Simulation summary

According to r2SCAN meta-GGA, an O vacancy with added NH near the HfO2/Si(001) interface (depth 0.3 Å into a-HfO2 above interface 1, the upper Si(001) face) (remark: one site in one model; a lower structure may be missing; the passivant doesn't stay bonded at the defect; includes a wider rearrangement of the stack; its depth differs with its charge; not checked against measurements) has a binding energy with respect to a gas-phase NH radical, positive when bound, with charge q = +2 before and after of 7.36 eV.